Simulation summary

r2SCAN+rVV10 gives orthorhombic Sn2SbTe2 in Pmn2_1 a compression modulus of 36 GPa. r2SCAN with the gap of HSE06, with independent particles predicts that LaB3O6 in Cc has a largest principal refractive index in the long-wavelength limit of 1.80 and an E0 (Wemple-DiDomenico model) of 13.2 eV.